DFT-PBEsol gives substitutional tin on the aluminum site in InGa2AlP4 (space group I-4, tetragonal) (1 in every 5 substituted) a substitution energy of 2.06 eV.
DFT-HSE06 gives the (010) face of Mo2P3As (space group Cm, monoclinic) (film 9.4 angstroms in thickness) a computed band gap of 0.00 eV.
DFT-PBEsol gives the (110) face of pyrite-type rhodium dioxide (film 3.4 angstroms in thickness) a workfunction of 5.41 eV.
rev-vdW-DF2 gives the (100) face of SrGaAlS4 (space group P4/nbm, tetragonal) (film 11.0 angstroms in thickness) a surface formation energy of 0.42 J/m².
DFT-r2SCAN predicts that Mg8Sb3AsN2 (space group Amm2, orthorhombic) has a ΔEf of -0.62 eV per atom.
DFT-HSE06 gives Ga6PAs5 (space group C2, monoclinic) a ΔEf of -0.47 eV per atom.
HSE12s predicts that Mn substituting for V in MgV2O4 (space group I41/amd) (1 in 8) (remark: not the ground state) has a total magnetic moment per cell of 18 μB and a largest on-site spin moment of 3.694 μB.
DFT-r2SCAN predicts that substitutional iron on the aluminum site (next to 6 Al, 1 Co, 1 Cu and 3 Rh) in RhCoCu2Al6 (space group P3m1, trigonal) (1 in every 18 substituted) has a near-Fermi-level density of states (DOS, window half-width ≈ 0.4 eV) of 0.359 states/eV per atom, a DOS spin polarization near EF of -7.42 %, a total magnetic moment per cell of 4.317 μB and a largest on-site spin moment of 3.354 μB.
DFT-HSE06 predicts that a neutral magnesium antisite on the silver site in MgY2Ag (space group Fm-3m, cubic) (32-atom simulation cell) has a near-Fermi-level density of states (DOS, window half-width ≈ 0.4 eV) of 0.716 states/eV per atom.
r2SCAN+D3(BJ) gives substitutional iridium on the lutetium site in lutetium tantalate (LuTaO4) (space group P2/c, monoclinic) (1 in every 4 substituted) a substitution energy of 9.56 eV.
DFT-HSE06 predicts that the (100) face of GeSc2Te4 (space group I-4m2, tetragonal) (film 5.8 angstroms in thickness) has a surface formation energy of 0.16 J/m².
DFT-PBEsol predicts that a neutral zirconium antisite on the hafnium site in Co6Hf2ZrSi6 (space group C2/m, monoclinic) (vs. pure elements, 30 atoms/cell) has a formation energy E_f of -0.28 eV.
DFT-PBEsol predicts that the (100) face of InGa2N2As (space group Imm2, orthorhombic) (film 6.9 angstroms in thickness) has a near-Fermi-level density of states (DOS, window half-width ≈ 0.2 eV) of 0.056 states/eV per atom.
rVV10 predicts that a two-dimensional structure of Tl2ReBr6 (space group C2/m, monoclinic) (1L) (remark: not the ground state) has a hole conductivity effective mass (directional harmonic mean) of 1.910 m0 and a largest on-site spin moment of 2.081 μB.
DFT-HSE06 predicts that the (100) face of Ca3Mg2In3 (space group Immm, orthorhombic) (film 11.7 angstroms in thickness) has a computed band gap of 0.00 eV.
DFT (LDA) gives a neutral phosphorus antisite on the indium site (site 4 of 6) in In6Al2P7Sb (space group R3m, rhombohedral) (vs. pure elements, 48 atoms/cell) (remark: doubtful: it includes the strain energy of another functional's geometry) a formation energy E_f of 0.98 eV.
DFT-HSE06 gives a two-dimensional structure of HfMoSn2Se8 (space group C2/m, monoclinic) (1L) (remark: not the ground state) a total magnetic moment per atom of 0.17 μB per atom.
DFT (LDA) gives the (110) face of GaAlSb2 (space group I-42d, tetragonal) (film 8.7 angstroms in thickness) an E_vac − E_VBM of 4.87 eV.
DFT-PBEsol gives the (100) face of Ga2AsSb (space group Pmn2_1, orthorhombic) (film 10.4 angstroms in thickness) a computed band gap of 0.59 eV. Experimentally, bulk GaAs0.5Sb0.5 (alloy, F-43m) has a band gap of 0.81 eV.
WC gives the (001) face of Ti5Mo (space group P-1, triclinic) (film 19.8 angstroms in thickness) (remark: doubtful: it includes the strain energy of another functional's geometry) a surface formation energy of 2.06 J/m².
HISS gives LiNbO2 (space group P63/mmc) a computed largest gap near EF of 2.699 eV and a computed E_gap (HOMO-LUMO) of 2.699 eV.
DFT-r2SCAN predicts that the (010) face of Ru2AgCu3 (space group Amm2, orthorhombic) (film 5.0 angstroms in thickness) has a near-Fermi-level density of states (DOS, window half-width ≈ 0.2 eV) of 1.040 states/eV per atom.
DFT-r2SCAN predicts that substitutional indium on the germanium site in kesterite-type CZGS (1 in every 4 substituted) has a lattice constant a of 5.316 angstrom, a c of 10.67 angstrom, an average distance from the dopant site to its 4 nearest neighbors of 2.448 angstrom and a relative change in mean atomic volume of 1.735 %.
PBEsol+SOC gives CaCuO2 (space group Cmmm) a near-Fermi-level density of states (DOS, window half-width ≈ 0.4 eV) of 0.361 states/eV per atom.